Calculated properties

Compound; Symmetry; System; Method; Remark; Result
(-111) face of β-ZrF4; -; ligand transfer F* + SiCl3(CH3) → Cl* + SiFCl2(CH3), which hands Cl to a top Zr atom (originally bonded to 6 F), simulation cell with a 1.80 nm² cross-section parallel to the surface; r²SCAN+rVV10; -; length of the newly formed Cl-Zr bond in the product 2.33 Å
gaseous HfCl4(NHMe2); -; name: tetrachloro(dimethylamine)hafnium; G0W0@ωB97X-D3(BJ)//ωB97X-D3(BJ); not checked against measurements; binding energy of occupied level 19, counted from the highest, with levels of like energy grouped 29.9 eV
anatase TiO2 supercell of 8 formula units with 2 Al and 1 Mo substituting for Ti; -; stress-free, lowest-energy arrangement identified; HSE06 on r²SCAN+rVV10 geometries; "the same calculation in r2SCAN+rVV10 missed its lab check; these methods wrongly put other TiO2 phases below rutile"; relative phase energy E − E(rutile) -72.3 meV per formula unit
(0001)-oriented LaF3 surface; -; ligand transfer F* + B(CH3)3 → CH3* + BF(CH3)2, which hands CH3 to a top La atom (originally bonded to 9 F), simulation cell with a 1.33 nm² cross-section parallel to the surface; r²SCAN+rVV10; "this method missed its lab check on barriers; a higher saddle may lie on the way; a lower path may exist; the barrier may be largely the molecule's release from another site; the saddle covers only a later part of the step; the saddle covers only part of the step"; reverse barrier from the adsorbed products 0.39 eV
near-interface V_Ga for SiO2 on polar-face Al0.25Ga0.75N; -; interface 1 (SiO2 against metal-polar (0001) Al0.25Ga0.75N), 5.8 Å into Al0.25Ga0.75N, bonded to 4 N; HISS; "one site in one model; not converged with the cell's size; an unsure charge correction; the same calculation in HSE06 missed its lab check"; "Et − Ev (-1/-2), Al0.25Ga0.75N 2.39 eV; Et − Ev (-2/-3), Al0.25Ga0.75N 2.76 eV"
elementary step Al(C2H5)3* ⟶ Al(C2H5)2* + C2H5* on Al3Ta(110) (Al termination) precovered with 7.2 CH3/nm²; -; 1.4 nm² of surface per periodic cell; harmonic transition-state theory on rev-vdW-DF2; "this method missed its lab check on clean surfaces' barriers; the layer has a lower arrangement that the search missed; only an estimate, as no saddle converged; may be too fast, as any rise to the separated fragments isn't counted"; decadic logarithm of the reactive sticking coefficient at 300 °C in the absence of blocking by the layer -17.2
amorphous Ru36Ta24C40; -; melt-quenched; LDA on PBEsol geometries; "some light atoms bonded to each other; a learned potential made the glass"; D(EF) 0.48 states/(eV atom)
Nb_Zn-doped MgZnO2 (Pmc21) at 6.25% site fraction, 1.3×10²¹ Nb/cm³; -; periodically doped ordered alloy, neutral impurities, r2SCAN cell parameters from before doping, excluding SOC; HSE06 on r²SCAN geometries; this method missed its lab check; "electron optical effective mass along a from the rigid bands of the pristine host at equal carrier density 0.480 m0; b-axis optical mass m*_opt (undoped host, rigid bands, same electron concentration) 0.496 m0; c-axis optical effective mass of the undoped host at the same electron density in the rigid-band approximation 0.488 m0"
amorphous In-Zn oxide (In:Zn = 2:1); -; "O atom (of a hydroxyl; neighbours In at 2.25 Å (which has 6 O), In at 2.29 Å (6 O), In at 2.30 Å (6 O); H at 0.983 Å; 0.98 Å from the defect) at interstitial H (charge +1; as a hydroxyl; nearest metals Zn at 2.4 Å, In at 2.5 Å, In at 2.6 Å, In at 2.7 Å and Zn at 2.8 Å)"; HSE06 on r²SCAN geometries; "such values missed their lab check; a learned potential made the glass"; "¹⁷O quadrupole coupling C_Q (eQV_zz/h) -5.10 MHz; ηQ 0.64"
reaction Co(iPr-dad)2* → Co(CH3CH(CH3)NCHCNCH(CH3)CH3)(iPr-dad)* + H* on Co/Si-terminated CoSi(100) precovered with 0.6 iPr-dad per nm²; -; 1.56 nm² cell, iPr-dad: 1,4-diisopropyl-1,4-diazabutadiene; harmonic transition-state theory on RPBE//rev-vdW-DF2; "any barrier to entering the layer is left out; may be too fast, as any rise to the separated fragments isn't counted"; decadic logarithm of the reactive sticking coefficient at 300 °C in the absence of blocking by the layer -21.3
NTa; P-62m; ε phase, uniaxial tension along [0001], other stresses relaxed; r2SCAN; -; "transverse strain perpendicular to the loading direction and to [2-1-10] at 1% tensile strain -0.2 %; transverse strain perpendicular to the loading direction and to [2-1-10] at 2.5% tensile strain -0.5 %; transverse strain perpendicular to the loading direction and to [2-1-10] at 5% tensile strain -1.0 %; transverse strain perpendicular to the loading direction and to [2-1-10] at 7.5% tensile strain -1.5 %; transverse strain perpendicular to the loading direction and to [2-1-10] at 10% tensile strain -2.0 %; transverse strain perpendicular to the loading direction and to [2-1-10] at 12.5% tensile strain -2.4 %"
amorphous oxide of Ga and Zn in the atomic ratio 1:1; -; "Zn atom (bonded to 4 O; 3.89 Å from the defect) at interstitial H (charge -1; as a hydroxyl; nearest metals Ga at 2.3 Å, Zn at 2.4 Å, Zn at 2.6 Å, Zn at 2.7 Å and Zn at 2.9 Å)"; LAK on r²SCAN geometries; "such values missed their lab check; a learned potential made the glass; metals trap two of the electrons"; QCC C_Q for Zn-67 24.5 MHz